Within DFT-r2SCAN, La3Pt2Ag2Ge4 (space group Immm, #71) is found to have an elastic constant (C11) of 123 GPa, an elastic constant (C12) of 61.7 GPa, an elastic constant (C13) of 69.8 GPa, an elastic constant (C22) of 165 GPa, an elastic constant (C23) of 91.8 GPa and an elastic constant (C33) of 156 GPa.
Within r²SCAN+U, Ag2CoF6 (space group P21/c) is found to have an elastic constant (C44) of 14.1 GPa, an elastic constant (C55) of 24.8 GPa, an elastic constant (C66) of 8.2 GPa, an elastic constant (C15) of -9.5 GPa, an elastic constant (C25) of -0.7 GPa and an elastic constant (C35) of -24.1 GPa.
Within DFT-r2SCAN, Sc6MgAg5 (space group Immm, #71) is found to have an elastic constant (C11) of 138 GPa, an elastic constant (C12) of 66.3 GPa, an elastic constant (C13) of 39.8 GPa, an elastic constant (C22) of 106 GPa, an elastic constant (C23) of 68.1 GPa and an elastic constant (C33) of 135 GPa.
Within r²SCAN+rVV10, C8H34Al2N6O16P4 (space group P-1, #2) is found to have an elastic constant (C11) of 41.5 GPa, an elastic constant (C12) of 28.3 GPa, an elastic constant (C13) of 30.9 GPa, an elastic constant (C22) of 80.1 GPa, an elastic constant (C23) of 34.9 GPa and an elastic constant (C33) of 45.3 GPa.
BiIn3S4 (space group Cc, #9) was studied in r²SCAN+rVV10, where its elastic constant (C11) equals 74.6 GPa, its elastic constant (C12) equals 28.9 GPa, its elastic constant (C13) equals 28.3 GPa, its elastic constant (C22) equals 61.9 GPa, its elastic constant (C23) equals 24.1 GPa and its elastic constant (C33) equals 50.7 GPa.
TiRhSn (space group P63/mmc, #194) was studied in DFT-r2SCAN, where its elastic constant (C11) equals 273 GPa, its elastic constant (C12) equals 165 GPa, its elastic constant (C13) equals 92.2 GPa, its elastic constant (C33) equals 217 GPa and its elastic constant (C44) equals 34.2 GPa.
Within r²SCAN+rVV10, K4CdCl6 (space group R-3c) is found to have an elastic constant (C11) of 34.6 GPa, an elastic constant (C12) of 14.9 GPa, an elastic constant (C13) of 13.1 GPa, an elastic constant (C33) of 42.7 GPa, an elastic constant (C44) of 13.6 GPa and an elastic constant (C14) of 0.6 GPa.
Sr5Ag2 (space group C2/c, #15) was studied in DFT-r2SCAN, where its elastic constant (C11) equals 24.7 GPa, its elastic constant (C12) equals 11.1 GPa, its elastic constant (C13) equals 13.8 GPa, its elastic constant (C22) equals 28.1 GPa, its elastic constant (C23) equals 15.1 GPa and its elastic constant (C33) equals 33.1 GPa.
CaAgBiS3 (space group P21/m, #11) was studied in DFT-r2SCAN, where its elastic constant (C46) equals -1.0 GPa.
Within DFT-r2SCAN, Tm15S22 (space group C2/m) is found to have an elastic constant (C11) of 134 GPa, an elastic constant (C12) of 43.3 GPa, an elastic constant (C13) of 60.3 GPa, an elastic constant (C22) of 147 GPa, an elastic constant (C23) of 51.4 GPa and an elastic constant (C33) of 156 GPa.
Within DFT-r2SCAN, Cu2InAlSe4 (space group I-4, #82) is found to have an elastic constant (C11) of 88.1 GPa, an elastic constant (C12) of 54.2 GPa, an elastic constant (C13) of 55.7 GPa, an elastic constant (C33) of 88.4 GPa, an elastic constant (C44) of 37.2 GPa and an elastic constant (C66) of 36.6 GPa.
Within DFT-r2SCAN, Zr6Ga3C2N (space group C2/m, #12) is found to have an elastic constant (C44) of 92.0 GPa, an elastic constant (C55) of 90.6 GPa, an elastic constant (C66) of 105 GPa, an elastic constant (C15) of -39.8 GPa, an elastic constant (C25) of 40.2 GPa and an elastic constant (C35) of 0.5 GPa.
Within r²SCAN+U, molybdenum ferrite (Fe2MoO4) (space group C2/m, #12) is found to have an elastic constant (C44) of 57.0 GPa, an elastic constant (C55) of 54.8 GPa, an elastic constant (C66) of 56.1 GPa, an elastic constant (C15) of 4.8 GPa, an elastic constant (C25) of 0.3 GPa and an elastic constant (C35) of 3.8 GPa.
C25H28O4 (space group P1) was studied in r²SCAN+rVV10, where its elastic constant (C44) equals 7.7 GPa, its elastic constant (C55) equals 3.5 GPa, its elastic constant (C66) equals 5.1 GPa, its elastic constant (C14) equals 0.3 GPa, its elastic constant (C15) equals 0.8 GPa and its elastic constant (C16) equals -0.8 GPa.
Within DFT-r2SCAN, CaSeO4 (space group Cmcm) is found to have an elastic constant (C11) of 122 GPa, an elastic constant (C12) of 29.9 GPa, an elastic constant (C13) of 15.6 GPa, an elastic constant (C22) of 119 GPa, an elastic constant (C23) of 36.8 GPa and an elastic constant (C33) of 152 GPa.
Within r²SCAN+U, NaVF4 (space group P21/c, #14) is found to have an elastic constant (C11) of 61.3 GPa, an elastic constant (C12) of 34.1 GPa, an elastic constant (C13) of 27.4 GPa, an elastic constant (C22) of 97.3 GPa, an elastic constant (C23) of 27.7 GPa and an elastic constant (C33) of 119 GPa.
Ca3Zn4Al7 (space group C2/m, #12) was studied in DFT-r2SCAN, where its elastic constant (C11) equals 133 GPa, its elastic constant (C12) equals 25.7 GPa, its elastic constant (C13) equals 27.2 GPa, its elastic constant (C22) equals 133 GPa, its elastic constant (C23) equals 45.6 GPa and its elastic constant (C33) equals 129 GPa.
Ti3Ag2In3 (space group Immm, #71) was studied in DFT-r2SCAN, where its elastic constant (C44) equals 71.2 GPa, its elastic constant (C55) equals 69.7 GPa and its elastic constant (C66) equals 57.7 GPa.
perovskite strontium hafnium sulfide (space group Pnma, #62) was studied in DFT-r2SCAN, where its elastic constant (C11) equals 73.1 GPa, its elastic constant (C12) equals 36.5 GPa, its elastic constant (C13) equals 44.9 GPa, its elastic constant (C22) equals 139 GPa, its elastic constant (C23) equals 30.5 GPa and its elastic constant (C33) equals 103 GPa.
Y2O(CN2)2 (space group C2/c, #15) was studied in DFT-r2SCAN, where its elastic constant (C11) equals 200 GPa, its elastic constant (C12) equals 78.1 GPa, its elastic constant (C13) equals 80.0 GPa, its elastic constant (C22) equals 199 GPa, its elastic constant (C23) equals 75.8 GPa and its elastic constant (C33) equals 216 GPa.
Within DFT-r2SCAN, CaPt4Sn12 (space group Im-3) is found to have an elastic constant (C11) of 131 GPa, an elastic constant (C12) of 61.3 GPa and an elastic constant (C44) of 6.9 GPa.
ZrNi15Sn4 (space group P4/mmm, #123) was studied in DFT-r2SCAN, where its elastic constant (C11) equals 266 GPa, its elastic constant (C12) equals 149 GPa, its elastic constant (C13) equals 146 GPa, its elastic constant (C33) equals 267 GPa, its elastic constant (C44) equals 111 GPa and its elastic constant (C66) equals 106 GPa.
Within DFT-r2SCAN, CrMnB (space group Fddd, #70) is found to have an elastic constant (C44) of 188 GPa, an elastic constant (C55) of 181 GPa and an elastic constant (C66) of 180 GPa.
Sc2CoB6 (space group Pbam, #55) was studied in DFT-r2SCAN, where its elastic constant (C44) equals 161 GPa, its elastic constant (C55) equals 160 GPa and its elastic constant (C66) equals 234 GPa.
AISe (AgInSe2) (space group R3m, #160) was studied in r²SCAN+rVV10, where its elastic constant (C11) equals 70.2 GPa, its elastic constant (C12) equals 54.9 GPa, its elastic constant (C13) equals 36.0 GPa, its elastic constant (C33) equals 63.8 GPa, its elastic constant (C44) equals 7.6 GPa and its elastic constant (C14) equals -3.4 GPa.
ordered Sr0.5Ca0.5Al (space group Amm2, #38) was studied in DFT-r2SCAN, where its elastic constant (C44) equals 21.5 GPa, its elastic constant (C55) equals 18.1 GPa and its elastic constant (C66) equals 29.3 GPa.
Within r²SCAN+rVV10, SbNSe (space group P21/c, #14) is found to have an elastic constant (C46) of -1.9 GPa.
BaPd4Ga4 (space group I4/m, #87) was studied in DFT-r2SCAN, where its elastic constant (C11) equals 112 GPa, its elastic constant (C12) equals 83.1 GPa, its elastic constant (C13) equals 83.4 GPa, its elastic constant (C33) equals 142 GPa, its elastic constant (C44) equals 24.5 GPa and its elastic constant (C66) equals 44.9 GPa.
La6Sb2Te3S (space group C2/m, #12) was studied in r²SCAN+rVV10, where its elastic constant (C11) equals 139 GPa, its elastic constant (C12) equals 18.8 GPa, its elastic constant (C13) equals 24.4 GPa, its elastic constant (C22) equals 104 GPa, its elastic constant (C23) equals 61.7 GPa and its elastic constant (C33) equals 97.0 GPa.
Within DFT-r2SCAN, TmIn (space group Pm-3m) is found to have an elastic constant (C11) of 71.5 GPa, an elastic constant (C12) of 60.3 GPa and an elastic constant (C44) of 51.5 GPa.
LaFe6Sn6 (space group P6/mmm, #191) was studied in DFT-r2SCAN, where its elastic constant (C11) equals 171 GPa, its elastic constant (C12) equals 60.1 GPa, its elastic constant (C13) equals 39.1 GPa, its elastic constant (C33) equals 236 GPa and its elastic constant (C44) equals 42.7 GPa.
Cu4Au4Sn (space group I4/m) was studied in DFT-r2SCAN, where its elastic constant (C16) equals 2.4 GPa.